amorphous ZrO$_{2}$–Al$_{2}$O$_{3}$ (77.3 mol% ZrO$_{2}$, 22.7 mol% Al$_{2}$O$_{3}$) | r2SCAN+rVV10 (remark: a learned potential made the glass) | Cahill-Pohl minimum thermal conductivity at room temperature 1.1 W m-1 K-1 | glass-limit thermal conductivity from Cahill's formula for T ≫ Θ$_{D}$ 1.3 W m-1 K-1 | v$_{L}$ 6.24 km s⁻¹ | transverse sound speed c$_{T}$ 3.20 km s⁻¹
amorphous SiO$_{2}$–La$_{2}$O$_{3}$–B$_{2}$O$_{3}$ (67.5 mol% SiO$_{2}$, 22.5 mol% La$_{2}$O$_{3}$, 9.9 mol% B$_{2}$O$_{3}$) | r2SCAN+rVV10 (remark: a learned potential made the glass; this method failed its lab check; its conductivities tend to be low) | vibrational thermal conductivity at 600 K in the Allen–Feldman model 0.724 W m-1 K-1